Calculated properties

Within r2SCAN+U+rVV10 shifted to the HSE06 gap, C₄H₁₄N₂O₁₀S₂V [P-1, No. 2] is found to have a refractive index at 589 nm in a direction 30° from the b axis of 1.58, a 589 nm refractive index along an indicatrix axis inclined at 4° to a of 1.60 and an index of refraction at 589 nm for light polarized 11° from the c-axis of 1.65. Within r2SCAN+rVV10 shifted to the HSE06 gap, bismuth selenoiodide [P2₁/m, No. 11] is found to have an index of refraction at 589 nm for light polarized 16° from the c-axis of 3.30, a 589 nm refractive index along an indicatrix axis inclined at 14° to a of 3.61 and an index of refraction for b-polarized light (589 nm) of 3.66. CaCuF₅ [P2₁/c, No. 14] was studied in r2SCAN shifted to the HSE06 gap, where its n(589 nm) for E ⊥ bc equals 1.61, its index of refraction for b-polarized light (589 nm) equals 1.62 and its index of refraction along c at a wavelength of 589 nm equals 1.74. CuFeCr₂O₇ [P1, No. 1] was studied in r2SCAN+U shifted to the HSE06 gap, where its refractive index at 589 nm in a direction 42° from the b axis equals 3.04, its index of refraction at 589 nm for light polarized 39° from the c-axis equals 3.52 and its refractive index at 589 nm in a direction 48° from the b axis equals 3.83. KCa₃SbO₆ [R-3c, No. 167] was studied in r2SCAN shifted to the HSE06 gap, where its real part of the refractive index at 589 nm with the electric field perpendicular to c equals 1.87 and its index of refraction along c at a wavelength of 589 nm equals 1.84. Within r2SCAN+rVV10 shifted to the HSE06 gap, CsNa₂As [Pmmn, No. 59] is found to have a refractive index n_a at 589 nm of 2.91, an index of refraction for b-polarized light (589 nm) of 2.85 and an index of refraction along c at a wavelength of 589 nm of 3.31. K2BaHg2Se4 [C2/m] was studied in r2SCAN+rVV10 shifted to the HSE06 gap, where its 589 nm refractive index along an indicatrix axis inclined at 30° to a equals 2.54, its index of refraction at 589 nm for light polarized 50° from the c-axis equals 2.95 and its index of refraction for b-polarized light (589 nm) equals 3.03. Mg₂GaCrN₄ [Pmn2₁, No. 31] was studied in r2SCAN shifted to the HSE06 gap, where its refractive index n_a at 589 nm equals 3.09, its index of refraction for b-polarized light (589 nm) equals 3.07 and its index of refraction along c at a wavelength of 589 nm equals 2.93. β-lanthanum pentaborate was studied in r2SCAN shifted to the HSE06 gap, where its refractive index n_a at 589 nm equals 1.67, its index of refraction for b-polarized light (589 nm) equals 1.67 and its RI (λ = 589 nm, ⊥ ab plane) equals 1.69. Ba₆Y₂Ga₄O₁₅ [P2/c, No. 13] was studied in r2SCAN shifted to the HSE06 gap, where its 589 nm refractive index along an indicatrix axis inclined at 39° to a equals 1.89, its index of refraction for b-polarized light (589 nm) equals 1.89 and its index of refraction at 589 nm for light polarized 38° from the c-axis equals 1.91. Ag₂Sc₂SnS₆ [C2/m, No. 12] was studied in r2SCAN shifted to the HSE06 gap, where its index of refraction along c at a wavelength of 589 nm equals 2.85, its n(589 nm) for E ⊥ bc equals 3.14 and its index of refraction for b-polarized light (589 nm) equals 3.19. Within r2SCAN shifted to the HSE06 gap, Na₂Ag₂NpSe₄ [C2/m, No. 12] is found to have a RI (λ = 589 nm, ⊥ ab plane) of 2.72, a refractive index at 589 nm in a direction 3° from the b axis of 2.99 and a 589 nm refractive index along an indicatrix axis inclined at 3° to a of 3.19. CdH₂Se₂O₈ [P2₁/c, No. 14] was studied in r2SCAN shifted to the HSE06 gap, where its index of refraction for b-polarized light (589 nm) equals 1.68, its 589 nm refractive index along an indicatrix axis inclined at 25° to a equals 1.69 and its index of refraction at 589 nm for light polarized 45° from the c-axis equals 1.72. C₆H₆N₆S [P2₁/c, No. 14] was studied in r2SCAN+rVV10 shifted to the HSE06 gap, where its refractive index at 589 nm for light polarized nearly perpendicular to the ab plane equals 1.66, its index of refraction for b-polarized light (589 nm) equals 1.90 and its 589 nm refractive index along an indicatrix axis inclined at 5° to a equals 1.90. Within r2SCAN shifted to the HSE06 gap, YCuMo₂O₈ [P1, No. 1] is found to have an index of refraction at 589 nm for light polarized 6° from the c-axis of 2.33, a 589 nm refractive index along an indicatrix axis inclined at 55° to a of 3.09 and a 589 nm refractive index along an indicatrix axis inclined at 35° to a of 3.33. Within r2SCAN+rVV10 shifted to the HSE06 gap, ZnIn2Te3S [P1] is found to have a 589 nm refractive index along an indicatrix axis inclined at 53° to a of 3.16, an index of refraction at 589 nm for light polarized 33° from the c-axis of 3.40 and a refractive index at 589 nm in a direction 31° from the b axis of 3.42. C₁₂H₆N₂S₃ [P-1, No. 2] was studied in r2SCAN+rVV10 shifted to the HSE06 gap, where its 589 nm refractive index along an indicatrix axis inclined at 17° to a equals 1.73, its index of refraction at 589 nm for light polarized 49° from the c-axis equals 2.04 and its refractive index at 589 nm in a direction 41° from the b axis equals 2.60. Within r2SCAN shifted to the HSE06 gap, KFe₂S₃ [Cmcm, No. 63] is found to have a refractive index n_a at 589 nm of 2.95, an index of refraction for b-polarized light (589 nm) of 2.38 and an index of refraction along c at a wavelength of 589 nm of 3.00. CsZrSe₂F [P2₁/m, No. 11] was studied in r2SCAN+rVV10 shifted to the HSE06 gap, where its n(589 nm) for E ⊥ bc equals 2.17, its index of refraction along c at a wavelength of 589 nm equals 2.60 and its index of refraction for b-polarized light (589 nm) equals 3.33. Within r2SCAN+rVV10 shifted to the HSE06 gap, NdPSe₄ [P-1, No. 2] is found to have an index of refraction at 589 nm for light polarized 14° from the c-axis of 2.63, a refractive index at 589 nm in a direction 5° from the b axis of 2.78 and a 589 nm refractive index along an indicatrix axis inclined at 19° to a of 2.85. Na₅CuO₂Se [P4/mmm, No. 123] was studied in r2SCAN shifted to the HSE06 gap, where its real part of the refractive index at 589 nm with the electric field perpendicular to c equals 1.86 and its index of refraction along c at a wavelength of 589 nm equals 1.87. Within r2SCAN+rVV10 shifted to the HSE06 gap, PuS₂Br₂ [C2/m, No. 12] is found to have an index of refraction for b-polarized light (589 nm) of 1.64, an index of refraction at 589 nm for light polarized 6° from the c-axis of 2.23 and a refractive index n for 589 nm light polarised nearly normal to the b–c plane of 2.73. Within r2SCAN+rVV10 shifted to the HSE06 gap, K2BeGeSe4 [I-4] is found to have a real part of the refractive index at 589 nm with the electric field perpendicular to c of 2.57 and an index of refraction along c at a wavelength of 589 nm of 2.39. Within r2SCAN+rVV10 shifted to the HSE06 gap, Rb₃KAu₂As₂ [Pm, No. 6] is found to have a 589 nm refractive index along an indicatrix axis inclined at 35° to a of 2.63, an index of refraction at 589 nm for light polarized 51° from the c-axis of 3.46 and an index of refraction for b-polarized light (589 nm) of 3.49. Within r2SCAN shifted to the HSE06 gap, tetragonal spinel lithium zinc niobate [P4₃22, No. 95] is found to have a real part of the refractive index at 589 nm with the electric field perpendicular to c of 2.08 and an index of refraction along c at a wavelength of 589 nm of 2.09. RbSb₂Cl₇ [P-1, No. 2] was studied in r2SCAN+rVV10 shifted to the HSE06 gap, where its 589 nm refractive index along an indicatrix axis inclined at 38° to a equals 1.98, its refractive index at 589 nm in a direction 49° from the b axis equals 2.03 and its index of refraction at 589 nm for light polarized 38° from the c-axis equals 2.06. Within r2SCAN shifted to the HSE06 gap + spin-orbit coupling, NaBiSeS [R3m, No. 160] is found to have a real part of the refractive index at 589 nm with the electric field perpendicular to c of 4.26 and an index of refraction along c at a wavelength of 589 nm of 3.44. BaSCl [Immm, No. 71] was studied in r2SCAN+rVV10 shifted to the HSE06 gap, where its refractive index n_a at 589 nm equals 1.90, its index of refraction for b-polarized light (589 nm) equals 1.95 and its index of refraction along c at a wavelength of 589 nm equals 1.88. Within r2SCAN+U+rVV10 shifted to the HSE06 gap, Ag₂CoI₄ [I-42m, No. 121] is found to have a real part of the refractive index at 589 nm with the electric field perpendicular to c of 2.22 and an index of refraction along c at a wavelength of 589 nm of 2.24. Ra₂In₂O₅ [Ima2, No. 46] was studied in r2SCAN shifted to the HSE06 gap, where its refractive index n_a at 589 nm equals 2.21, its index of refraction for b-polarized light (589 nm) equals 2.12 and its index of refraction along c at a wavelength of 589 nm equals 2.11. ordered BCl₂I [Pm, No. 6] was studied in r2SCAN+rVV10 shifted to the HSE06 gap, where its index of refraction for b-polarized light (589 nm) equals 1.61, its 589 nm refractive index along an indicatrix axis inclined at 5° to a equals 1.85 and its refractive index at 589 nm for light polarized nearly perpendicular to the ab plane equals 1.94. Within r2SCAN shifted to the HSE06 gap, AlVO4-type aluminium phosphate [P-1, No. 2] is found to have an index of refraction at 589 nm for light polarized 33° from the c-axis of 1.62, a refractive index at 589 nm in a direction 49° from the b axis of 1.64 and a refractive index at 589 nm in a direction 41° from the b axis of 1.65.